Calculated properties

tetragonal NbYO₄, Mn substituting for Nb, 1 out of 10 by r²SCAN+rVV10 → ΔE_sub 5.16 eV
orthorhombic PtZrGe (space group Pnma, orthorhombic), (001) facet, 15.3 Å thick by r²SCAN → D(E) averaged from about 0.2 eV below to about 0.2 eV above EF 0.383 states/eV per atom
triclinic PtNi₃Rh₆Ir₄ (space group P1, triclinic) by PET-OMat-S (machine-learned potential) → bulk modulus K 260 GPa
tetragonal ordered Mg₀.₅Hg₀.₂₅Zn₀.₂₅S (space group I4̄2m, tetragonal) by GGA-PBEsol → D_calc 4.125 g/cm3, mean NN distance 2.383 Å, unit-cell edge length a 5.665 Å, lattice constant c 11.11 Å, average distance between S and its 4 nearest neighbours 2.440 Å
triclinic AgCr₃O₈ (space group P1̄, triclinic), Mn substituting for Cr (6-fold site), 1 out of 9 by PBEsol+DMFT → maximum PM-phase persistent d-shell moment 3.757 Bohr magnetons, maximum instantaneous local moment of a d shell 3.862 Bohr magnetons
MnPdP (space group P4/nmm), (100) surface, 3.6 Å film by HSE06 → calculated bandgap 0.00 eV
rhombohedral ErKS₂ (space group R3̄m, rhombohedral), La substituting for Er, 1 out of 7 by GGA-PBEsol → total magnetization of the cell 18 Bohr magnetons, maximum spin magnetic moment on a single atom 2.780 Bohr magnetons
TiPd2 (space group I4/mmm), Na substituting for Ti, 1 in 9 by r²SCAN → unit-cell edge length a 3.231 Å, lattice constant c 8.823 Å, average distance from the impurity site to the 14 nearest atoms 2.917 Å, lattice volume change on a per-atom basis 0.847 %